Calculated properties

strained cells' stresses (r2SCAN) predicts that calcium indate in No. 227 has a longitudinal elastic constant supplied to AMSET of 191 GPa.
strained cells' stresses (r2SCAN) predicts that kesterite Cu2BeSnSe4 has a longitudinal elastic constant supplied to AMSET of 110 GPa.
strained cells' stresses (r2SCAN) gives Ag2GaBTe4 in No. 82 a longitudinal elastic constant supplied to AMSET of 80 GPa.
r²SCAN predicts that La3GaO6 in Cmc21 (temperature: 900, carriers: electrons, doping: 19) has a longitudinal elastic constant supplied to AMSET of 187 GPa.